{"formula": "Zr2O(PO4)2", "sg": "Cmce", "case": "neutral O vacancy, O-rich", "xc": "r²SCAN", "defect formation enthalpy ΔHf [eV]": 4.77}
{"formula": "Al2Te2Se", "sg": "Imm2", "case": "neutral Al vacancy, Al-rich", "xc": "r2SCAN+rVV10", "defect formation enthalpy ΔHf [eV]": 3.72}
{"formula": "NaMgVO4", "sg": "Pnma", "case": "neutral V vacancy, V-rich", "xc": "r2SCAN+U", "defect formation enthalpy ΔHf [eV]": 11.88}
{"formula": "Ti2V4O9", "sg": "P-3c1, no. 165", "case": "neutral O vacancy (Vac_O), O-rich", "xc": "r²SCAN", "defect formation enthalpy ΔHf [eV]": 6.01}
{"formula": "In4GeTe4", "sg": "I-4, no. 82", "case": "neutral Te vacancy (VTe), Te-rich", "xc": "r2SCAN+rVV10", "defect formation enthalpy ΔHf [eV]": 2.31}
{"formula": "Cd3TeS2", "sg": "Fdd2, no. 43", "case": "neutral Cd vacancy (VCd), Cd-rich", "xc": "r2SCAN+rVV10", "defect formation enthalpy ΔHf [eV]": 2.98}
{"formula": "M-YTaO4", "case": "neutral O vacancy (VO), O-rich", "xc": "r²SCAN", "defect formation enthalpy ΔHf [eV]": 6.38}
{"formula": "YMnW2O8", "sg": "P-1", "case": "neutral O vacancy, O-rich", "xc": "r2SCAN+U", "defect formation enthalpy ΔHf [eV]": 5.13}
{"formula": "ScAgZn4", "sg": "F-43m, no. 216", "case": "neutral Zn vacancy (VZn), Zn-rich", "xc": "r²SCAN", "defect formation enthalpy ΔHf [eV]": 0.52}
{"formula": "Ag2O3", "sg": "Fdd2, no. 43", "case": "neutral Ag vacancy (VAg), Ag-rich", "xc": "r²SCAN", "defect formation enthalpy ΔHf [eV]": 2.95}
{"formula": "LiV2N3", "sg": "Cmcm, no. 63", "case": "neutral N vacancy (Vac_N), N-rich", "xc": "r²SCAN", "defect formation enthalpy ΔHf [eV]": 2.06}
{"formula": "Mg2In2Te5", "sg": "C2, no. 5", "case": "neutral Mg vacancy (VMg), Mg-rich", "xc": "r²SCAN", "defect formation enthalpy ΔHf [eV]": 3.49}
{"formula": "Y2IrGa8", "sg": "P4/mmm, no. 123", "case": "neutral Y vacancy (VY), Y-rich", "xc": "r²SCAN", "defect formation enthalpy ΔHf [eV]": 2.90}
{"formula": "Cu2CdGeTe2Se2", "sg": "C2, no. 5", "case": "neutral Se vacancy (VSe), Se-rich", "xc": "r2SCAN+rVV10", "defect formation enthalpy ΔHf [eV]": 2.20}
{"formula": "α-Zn2V2O7", "sg": "C2/c", "case": "neutral V vacancy, V-rich", "xc": "r²SCAN", "defect formation enthalpy ΔHf [eV]": 12.10}
{"formula": "Ba8Mn8O21", "sg": "Pm, no. 6", "case": "neutral Mn vacancy (VMn), Mn-rich", "xc": "r2SCAN+U", "defect formation enthalpy ΔHf [eV]": 5.18}
{"formula": "cubic perovskite CsMnF3", "case": "neutral Mn vacancy (VMn), Mn-rich", "xc": "r2SCAN+U", "defect formation enthalpy ΔHf [eV]": 4.74}
{"formula": "Ca4GeN4", "sg": "P2_1/c, no. 14", "case": "neutral N vacancy (VN), N-rich", "xc": "r²SCAN", "defect formation enthalpy ΔHf [eV]": 2.44}
{"formula": "HfTiO4", "sg": "P-1", "case": "neutral O vacancy, O-rich", "xc": "r²SCAN", "defect formation enthalpy ΔHf [eV]": 5.73}
{"formula": "InNb3O9", "sg": "P2_1, no. 4", "case": "neutral O vacancy (VO), O-rich", "xc": "r²SCAN", "defect formation enthalpy ΔHf [eV]": 4.46}
{"formula": "Zr4TiN5", "sg": "I4/m, no. 87", "case": "neutral N vacancy (VN), N-rich", "xc": "r²SCAN", "defect formation enthalpy ΔHf [eV]": 3.28}
{"formula": "Sc2GaS", "sg": "Cmcm", "case": "neutral Ga vacancy, Ga-rich", "xc": "r²SCAN", "defect formation enthalpy ΔHf [eV]": 2.28}
{"formula": "YAgTe2", "sg": "P3m1, no. 156", "case": "neutral Te vacancy (VTe), Te-rich", "xc": "r2SCAN+rVV10", "defect formation enthalpy ΔHf [eV]": 2.06}
{"formula": "Zn2SnO4", "sg": "P4122", "case": "neutral Zn vacancy, Zn-rich", "xc": "r²SCAN", "defect formation enthalpy ΔHf [eV]": 6.12}
{"formula": "Cu2MoO5", "sg": "C2/m", "case": "neutral O vacancy, O-rich", "xc": "r²SCAN", "defect formation enthalpy ΔHf [eV]": 2.38}
{"formula": "Sr3Ga4O9", "sg": "P-1, no. 2", "case": "neutral O vacancy (VO), O-rich", "xc": "r²SCAN", "defect formation enthalpy ΔHf [eV]": 4.26}
{"formula": "Ho6RhSb2", "sg": "P-62m", "case": "neutral Sb vacancy, Sb-rich", "xc": "r2SCAN+rVV10", "defect formation enthalpy ΔHf [eV]": 4.38}
{"formula": "Zn5In2Te8", "sg": "I-4m2, no. 119", "case": "neutral Te vacancy (VTe), Te-rich", "xc": "r2SCAN+rVV10", "defect formation enthalpy ΔHf [eV]": 2.19}
{"formula": "WPd2", "sg": "Immm, no. 71", "case": "neutral Pd vacancy (VPd), Pd-rich", "xc": "r²SCAN", "defect formation enthalpy ΔHf [eV]": 2.45}
{"formula": "ScAsO3", "sg": "Pnma, no. 62", "case": "neutral O vacancy (VO), O-rich", "xc": "r²SCAN", "defect formation enthalpy ΔHf [eV]": 4.34}
{"formula": "orthorhombic GdScO3", "case": "neutral O vacancy (VO), O-rich", "xc": "r²SCAN", "defect formation enthalpy ΔHf [eV]": 6.93}
{"formula": "AlTaO4", "sg": "C2/m, no. 12", "case": "neutral Al vacancy (VAl), Al-rich", "xc": "r2SCAN+rVV10", "defect formation enthalpy ΔHf [eV]": 13.08}